Q: What does DFT-r2SCAN give for monoclinic Al2Ga2S5Se (C2, no. 5) (ε_biax = -1.5% in the (001) plane)?
A: The V/N is 17.8 A^3/atom.

Task: estimate the DFT-PBEsol result for Fe7Co3PdNi3 (P4mm) (+5.4% shear strain between [001] and [100]).
Answer: magnetic moment 1.83 μB/atom

Q: What does DFT-PBEsol give for monoclinic Al2In4Sr3 (C2/m, no. 12)?
A: The average distance from the In site to its 3 nearest neighbors is 2.853 Å.

Q: What does DFT-HSE06 give for orthorhombic AgIn4LiPb2Sr2 (Amm2, no. 38)?
A: The computed energy band gap is 0.00 eV.